Computed values

According to r²SCAN+SOC, InSc$_{6}$Mg [P4/mmm] has a near-Fermi-level density of states (DOS, window half-width ≈ 0.4 eV) of 1.406 states/eV per atom.
According to r²SCAN, a neutral Ge vacancy (9-fold site) in Y2Sc4Ge3O2 [I4/mmm] (33-atom cell, from the pure elements) has a formation enthalpy of 3.60 eV.
According to r²SCAN+D3(BJ), a 2D form of ordered Sr$_{0.5}$Ca$_{0.5}$I$_{2}$ [P2/m] (1L) has a hole effective mass (harmonic mean over directions) of 0.673 m₀.
According to r²SCAN+SOC, a Zr$_{\mathrm{Pd}}$ center (site 3 of 3) in vysotskite (palladium monosulfide) (1/16 substitution) has a ΔE$_{sub}$ of -2.36 eV.
According to HSE, the Ti$_{4}$HfN$_{4}$(001) surface [I4/m] (film thickness 8.4 Å) has a vacuum work function of 2.64 eV.
At the r²SCAN level, the Cu$_{2}$SiS$_{3}$(100) surface [Cmc2$_{1}$] (film thickness 10.8 Å) shows an electron affinity of 3.42 eV.
According to B3PW91, Ba$_{2}$NCl [R$\bar{3}$m] has a calculated widest band gap in the vicinity of the Fermi level of 2.376 eV and a calculated gap between the highest occupied and lowest unoccupied levels of 2.376 eV.
According to HSE, a Ta$_{\mathrm{Zr}}$ center (next to 3 C and 3 N) in TiZr$_{2}$CN$_{2}$ [P3m1] (1/8 substitution) has a near-Fermi-level density of states (DOS, window half-width ≈ 0.4 eV) of 0.269 states/eV per atom.